At the PBEsol on rescaled r2SCAN geometries (VASP) level, Al_Si at the (4,1) SF on (0001) in CSi (space group P6_3mc) (4H polytype, Zhdanov symbol read towards the Si-terminated face, charge state q = -1) (remark: not checked against measurements; uncertain by about 0.005 eV from the potential step across the fault) shows a segregation energy (on the site nearest the fault plane, negative if bound, from the bulk's hexagonal site, from the side of the polar fault on which the guest's energy is lower) of 0.018 eV and a segregation energy (on the lowest site near the fault, negative if bound, from the bulk's hexagonal site, from the side of the polar fault on which the guest's energy is lower) of -0.062 eV.
According to PBEsol on r2SCAN geometries, Zn replacing Al at the I_2 fault, (0001) plane, in AlN (aluminum nitride) (space group P6_3mc) (defect charge of -1) (remark: not checked against measurements) has a dopant segregation energy at the site closest to the fault plane, taken from the side of the polar fault with the lower dopant energy, negative values meaning segregation is favored of 0.148 eV and a dopant segregation energy at the most favorable site near the fault, taken from the side of the polar fault with the lower dopant energy, negative values meaning segregation is favored of -0.018 eV.
At the r2SCAN+rVV10 on rescaled rev-vdW-DF2 geometries level, Hf in place of one Ir atom 0.6 Å below the Si-terminated IrSi(011) surface (axes b < a < c, Hf relaxes off the site) (remark: the same calculation in rev-vdW-DF2 missed its lab check on pure metals; reference state: a whole plane shifted sideways, so it may depend on the slab's size) shows a segregation energy relative to the equivalent site 3.5 Å below the surface (negative if this site is favored) of 0.16 eV.
At the BEEF-vdW on rescaled rev-vdW-DF2 geometries level, a single S-for-Co substitution 3.0 Å under the mixed Co–Si termination of CoSi(100) (S displaced from the lattice site after relaxation) (remark: the same calculation in rev-vdW-DF2 missed its lab check on pure metals) shows a segregation energy relative to the equivalent site 4.3 Å below the surface (negative if this site is favored) of -0.92 eV.
At the HSE06 on r2SCAN geometries (VASP) level, Sb on C's site at the intrinsic stacking fault on (111) in C (space group Fd-3m) (charge +1) (remark: not checked against measurements) shows a ΔE_seg (site adjacent to the fault plane, nearest position, negative = segregation favored) of -0.753 eV.
At the PBEsol on r2SCAN geometries level, Si on In's site at the I2 stacking fault on (0001) in InN (space group P63mc) (charge +1) (remark: not checked against measurements) shows a dopant segregation energy at the site closest to the fault plane, taken from the side of the polar fault with the lower dopant energy, negative values meaning segregation is favored of 0.117 eV and a dopant segregation energy at the most favorable site near the fault, taken from the side of the polar fault with the lower dopant energy, negative values meaning segregation is favored of 0.005 eV.
At the r²SCAN level, Si on Ti's site at the I2 stacking fault on (0001) in Ti (space group P63/mmc) (remark: not checked against measurements; this method probably overstates the magnetism) shows a ΔE_seg (site adjacent to the fault plane, nearest position, negative = segregation favored) of -0.274 eV.
According to r2SCAN (VASP), H interstitial at the (111) coherent twin boundary in GaAs (gallium arsenide) (space group F-43m) (rotational twin, charge state +1) (remark: not checked against measurements; uncertain by about 0.005 eV from the potential step across the fault) has a minimum segregation energy over sites in the planar fault, for the side of the polar fault on which the defect has the lower energy, negative if bound to the fault of -0.055 eV.
At the PBEsol on r2SCAN geometries level, In on Ag's site at the top of the slip by 1/6[11-2] on (111) in Ag (space group Fm-3m) (remark: not checked against measurements) shows a ΔE_seg (site adjacent to the fault plane, nearest position, negative = segregation favored) of -0.043 eV.
At the r²SCAN level, C_As at the (110) APB in InAs (indium arsenide) (space group F-43m) (after in-plane rigid-body translation from the ideal configuration, in the -1 charge state) (remark: not checked against measurements; the reference site may not be converged) shows a ΔE_seg (site adjacent to the fault plane, nearest position, negative = segregation favored) of -0.039 eV and a segregation energy at the lowest-energy site near the fault (negative = bound) of -0.061 eV.
According to PBEsol on r2SCAN geometries, Hf on Nb's site at the top of the slip by 1/2[1-11] on (110) in Nb (space group Im-3m) (remark: not checked against measurements) has a ΔE_seg (site adjacent to the fault plane, nearest position, negative = segregation favored) of -0.202 eV.
At the PBEsol on r2SCAN geometries level, Ti on Ga's site at the intrinsic stacking fault on (111) in GaN (space group F-43m) (charge +1) (remark: not checked against measurements) shows a dopant segregation energy at the site closest to the fault plane, taken from the side of the polar fault with the lower dopant energy, negative values meaning segregation is favored of 0.036 eV and a dopant segregation energy at the most favorable site near the fault, taken from the side of the polar fault with the lower dopant energy, negative values meaning segregation is favored of -0.017 eV.
According to HSE06 on r2SCAN geometries, substitutional C on the B site at the (111) intrinsic stacking fault in BN (space group F-43m) (defect charge of +1) (remark: not checked against measurements) has a dopant segregation energy at the site closest to the fault plane, taken from the side of the polar fault with the lower dopant energy, negative values meaning segregation is favored of 0.055 eV and a dopant segregation energy at the most favorable site near the fault, taken from the side of the polar fault with the lower dopant energy, negative values meaning segregation is favored of -0.028 eV.
According to BEEF-vdW on rescaled rev-vdW-DF2 geometries, the C_Si defect in the topmost plane of the Si-terminated (111) surface of CoSi2 (remark: the same calculation in rev-vdW-DF2 missed its lab check on pure metals; the thin clean slab is slightly more stable with its upper planes slid; reference state: a whole plane shifted sideways, so it may depend on the slab's size) has a segregation energy relative to the equivalent site 6.1 Å below the surface (negative if this site is favored) of -0.57 eV.
According to r2SCAN (VASP), substitutional As on the P site at the (111) intrinsic stacking fault in AlP (aluminum phosphide) (space group F-43m) (defect charge of 0) (remark: not checked against measurements) has a ΔE_seg (site adjacent to the fault plane, nearest position, negative = segregation favored) of -0.006 eV.
At the r²SCAN level, substitutional Te on the Se site at the (111) intrinsic stacking fault in ZnSe (zinc selenide) (space group F-43m) (defect charge of 0) (remark: not checked against measurements) shows a ΔE_seg (site adjacent to the fault plane, nearest position, negative = segregation favored) of -0.005 eV and a Δγ per 1% of sites (dilute random solution estimate) of 0.1 mJ/m².
According to rev-vdW-DF2, a single C-for-Al substitution 2.1 Å under the mixed Al–Ni termination of NiAl(110) (C displaced from the lattice site after relaxation) (remark: this method missed its lab check on pure metals; metastable, as a structure with a displaced host atom lies lower; reference state: metastable, as a structure with a displaced host atom lies lower) has a segregation energy relative to the equivalent site 4.2 Å below the surface (negative if this site is favored) of -0.63 eV.
At the RPBE on rescaled rev-vdW-DF2 geometries level, B in place of one Si atom 3.1 Å below the Ni-terminated δ-Ni2Si(100) surface (axes b < a < c) (remark: the same calculation in rev-vdW-DF2 missed its lab check on pure metals) shows a segregation energy relative to the equivalent site 3.5 Å below the surface (negative if this site is favored) of 0.10 eV.
According to HSE06 on r2SCAN geometries (VASP), interstitial Ag at the coherent twin boundary on (111) in Si (space group Fd-3m) (charge +1) (remark: not checked against measurements) has a minimum segregation energy over the fault sites (E_seg < 0 when bound) of -0.241 eV.
According to r²SCAN, substitutional N on the Si site at a stacking fault on the (110) plane in MoSi2 (molybdenum silicide) (space group I4/mmm) (displacement vector 1/4[1-11]) (remark: not checked against measurements; a lower structure may be missing) has a ΔE_seg (site adjacent to the fault plane, nearest position, negative = segregation favored) of -0.004 eV and a segregation energy at the lowest-energy site near the fault (negative = bound) of -0.293 eV.
According to r²SCAN, substitutional Hf on the Mo site at the maximum of the generalized stacking fault energy (GSFE) curve for 1/2[1-11] slip on the (110) plane in Mo (space group Im-3m) (remark: not checked against measurements) has a ΔE_seg (site adjacent to the fault plane, nearest position, negative = segregation favored) of -0.192 eV and a Δγ per 1% of sites (dilute random solution estimate) of -1.8 mJ/m².
According to PBEsol on r2SCAN geometries, Cl_Cu at the (111) extrinsic stacking fault in Cu (space group Fm-3m) (remark: not checked against measurements) has a ΔE_seg (site adjacent to the fault plane, nearest position, negative = segregation favored) of -0.150 eV.
According to r2SCAN (VASP), Al on Sc's site at the antiphase boundary on (111) in Al3Sc (space group Pm-3m) (with a shift of 1/2[1-10]) (remark: not checked against measurements; the reference site may not be converged) has a ΔE_seg (site adjacent to the fault plane, nearest position, negative = segregation favored) of -0.821 eV and a change in the fault energy per 1% of sites (of the Sc sites, estimated for a dilute random solution) of -11.3 mJ/m².
At the r²SCAN level, Na on an interstitial site at the deformation-type I2 stacking fault on (0001) in ZnO (zinc oxide) (space group P6_3mc) (defect charge of +1) (remark: not checked against measurements) shows a minimum segregation energy over sites in the planar fault, for the side of the polar fault on which the defect has the lower energy, negative if bound to the fault of 0.739 eV and a dopant segregation energy at the most favorable site near the fault, taken from the side of the polar fault with the lower dopant energy, negative values meaning segregation is favored of 0.004 eV.